At the HSE06 level, a freestanding sheet of PbSnSe2 (bilayer, 180° twist, Pb on top of Se) shows a DOS within ~0.2 eV of E_F of 0.227 states/eV per atom.